First-principles data

r2SCAN+rVV10 shifted to the HSE06 gap run on Tl2LaYSe4 (P2/m) finished: nb(589 nm) = 2.92, real part of the refractive index for E ∥ a at 589 nm = 2.93, index of refraction at 589 nm for light polarized perpendicular to the ab-plane = 3.00
r²SCAN run on ZrPt2Au (I4/mmm) finished: mean net atomic charge of Zr from Bader analysis = 1.92 e, mean net atomic charge of Pt from Bader analysis = -0.71 e, mean net atomic charge of Au from Bader analysis = -0.50 e